* LuYPd4Ag4 in Amm2, spin-orbit: if heavy: Ziman's formula (on r2SCAN's electron-phonon coupling, with PBEsol's spin-orbit correction) rise of the phonon-limited resistivity with temperature at 300 K in r2SCAN, with any correction for spin-orbit coupling 0.350 % per K